DFT results

When Sr6NdAl7O18 (space group R-3) is calculated with r²SCAN, the enthalpy of formation is -3.21 eV atom⁻¹. When cubic copper scandium telluride CuSc2Te4 (space group No. 227) is calculated with r²SCAN, the enthalpy of formation is -1.03 eV atom⁻¹. We ran r2SCAN+rVV10 on Li5Te4I (space group I4/mmm) and found that its enthalpy of formation is -0.71 eV atom⁻¹. We ran r²SCAN on TiP-type hafnium monophosphide and found that its enthalpy of formation is -1.44 eV atom⁻¹. We ran r²SCAN on cubic Nb-Bi compound Nb7Bi (space group No. 229) and found that its enthalpy of formation is 0.03 eV atom⁻¹. We ran optB86b-vdW on orthorhombic ScRuNOF6 (space group No. 41) and found that its enthalpy of formation is -2.41 eV atom⁻¹. When trigonal Cs3H2I (space group No. 164) is calculated with r2SCAN+rVV10, the enthalpy of formation is -0.75 eV atom⁻¹. When MnSiP5 (space group C2/m) is calculated with r²SCAN, the enthalpy of formation is -0.27 eV atom⁻¹.